Formula	Symmetry	Method	Result
V4OF11	P-1	r2SCAN+U	effective DOS Nv (T = 300 K) 2.1e+20 cm⁻³; VB1–VB2 splitting in the spin channel of the VBM 0.06 eV
rhombohedral ClHPu	No. 166	r2SCAN+rVV10	magnetization M 0.00 μB/atom